vitreous Al2O3, reaction Al-O + H2 → Al-H + H-O of one molecule with one Al-O bond, attack on Al bonded to 5 O, cleaving one typical 1.83 Å bond to O that links 3 Al, at 98° and 107° to that bond by r²SCAN+rVV10 (remark: this method missed its lab check on reaction energies; a learned potential made the glass; other bonds change too; the search is unsure in glasses with a metal) => free energy of reaction (each gas at 1 bar, 25 °C) 2.21 eV, free energy of reaction (each gas at 1 bar, 400 °C) 2.72 eV, free energy of reaction (each gas at 1 bar, 900 °C) 3.40 eV
free-standing ZrO2 slab (parent phase: polar orthorhombic Pca21, orientation: (001), cation layers: 6), polar axis ∥ c, 1×2 cell (53 Å²), OH⁻ adsorption on the (+) face and H⁺ adsorption on the (−) face, 2 each per cell by PBEsol on r²SCAN+rVV10 geometries (remark: not checked against measurements) => surface energy (mean of both faces, relative to the crystal and free H2O at 0 K) 1.08 J/m², energy relative to the bulk monoclinic (P21/c) phase and free H2O at 0 K 352.3 meV per cation, energy of the crystal that it was cut from relative to the bulk monoclinic (P21/c) phase 52.3 meV per cation